First-principles data

hexagonal ZnS(10-10) [4H polytype] covered by Co2FeAl(100) | r2SCAN+rVV10 with HSE06 band edges (remark: this method failed a lab check: a barrier's change between two metals on one substrate) | n-SBH 1.08 eV | p-SBH 2.36 eV
amorphous Ga0.8Al0.2O1.5 on 4H-SiC | r2SCAN (remark: a learned potential made the glass) | density ρ of the insulating film 4.537 g/cm³ | electronic contribution to the insulator's dielectric constant 3.220
c-BN(001)–LaPt5 interface | r2SCAN with HSE06 band edges (remark: this method failed its lab check) | n-SBH 3.80 eV | p-SBH 1.98 eV
4H-SiC(000-1)–PtAl2 interface | r2SCAN | interfacial energy 2.00 J/m^2
film of Se(10-10) on trigonal La2O3(0001) | r2SCAN+rVV10 | ideal work of separation 0.38 J/m^2 | shortest interfacial contact distance 2.72 Å | interface dipole potential 0.09 eV
Ge(100)–V5Si3 interface | r2SCAN | interfacial energy 1.53 J/m^2
AlN(0001)–ScAg interface | r2SCAN with HSE06 band edges (remark: this method failed its lab check) | n-SBH 3.14 eV | p-SBH 2.47 eV
Al in place of Ge at the interface of NiGe(010) on Ge(001), 1.55×10¹⁴ per cm² | r2SCAN (remark: a lone dopant may differ; an idealized interface; this method failed its lab check) | dopant energy on the Ge sublattice deep inside NiGe, relative to the primary interface site 0.17 eV